We ran MACE-MPA-0 (machine-learned potential) on CdAl2Bi2 intermetallic (Cmmm) and found that its lowest zone-center optical phonon frequency (negative if imaginary) is -25.87 cm-1.

When Co2AgCu3 intermetallic (Pm) is calculated with MACE-MPA-0 (machine-learned potential), the V/N is 13 Å³ per atom.